First-principles data

Within r2SCAN linear response, CoCsO2 [Fdd2, orthorhombic] (transition: Néel) is found to have a T_N^MFA (linear response) of 1180 K, a linear-response Curie–Weiss temperature ΘCW of -1155 K, a magnon bandwidth from linear-response theory of 187 meV and a magnon velocity from linear response of 56.6 km/s.